First-principles data

Within LAK, tetragonal VTiO4 (I-4m2, #119) (-1.5% isotropic strain within the (001) plane) is found to have a net magnetic moment μ of 0.17 μB/atom. Within DFT (PBEsol), tetragonal Ni3Pt4Pd (I4/mmm, #139) (+1.5% isotropic strain within the (110) plane) is found to have a net magnetic moment μ of 0.46 μB/atom. Within DFT (PBEsol), SnReF6 (R-3) is found to have a net magnetic moment μ of 0.38 μB/atom. Within DFT (PBEsol), Co8Fe4AlSi3 (Pm-3m) (+3% biaxial strain in the (001) plane, other dimensions held) is found to have a net magnetic moment μ of 1.34 μB/atom. tetragonal Al3Ir2Fe (P4/mmm, #123) was studied in hybrid DFT (HSE06), where its net magnetic moment μ equals 0.01 μB/atom. Within DFT (PBEsol), Cr2O3 (Immm) (spins up-up-down) is found to have a net magnetic moment μ of 0.40 μB/atom. Within DFT (PBEsol), hexagonal VNb3Se8 (P-6m2, #187) is found to have a net magnetic moment μ of 0.08 μB/atom. tetragonal Sr3Ru2O7 (SRO327) (I4/mmm, #139) was studied in DFT (PBEsol), where its net magnetic moment μ equals 0.29 μB/atom. trigonal Co3MnSc2 (P-3m1, #164) was studied in rVV10+SOC, where its net magnetic moment μ equals 0.76 μB/atom. Sc3HfCo4 (Pmmm) (+1.5% biaxial strain in the (001) plane) was studied in DFT (r2SCAN), where its net magnetic moment μ equals 0.20 μB/atom. monoclinic ReMnB8 (P2/m, #10) was studied in r2SCAN+SOC, where its net magnetic moment μ equals 0.08 μB/atom. Within DFT (PBE), Ti3RuFe2Ge3 (Ima2) is found to have a net magnetic moment μ of 0.00 μB/atom.